Simulation summary

| formula | symmetry | system | theory | result |
|---|---|---|---|---|
| Sc4AsTe3 | Cmmm, orthorhombic | phosphorus atom occupying an arsenic lattice site (PAs), on 1 of 4 sublattice sites | r2SCAN meta-GGA | mean density of states in a window of roughly ±0.4 eV centred on E_F 0.564 states/eV per atom |
| calcium palladium antimonide Ca2Pd9Sb4 | P-3m1, trigonal | neutral palladium self-interstitial (Pd_i), periodic cell with 45 atoms | r2SCAN meta-GGA | maximum host-atom displacement Δr_max 0.286 angstrom |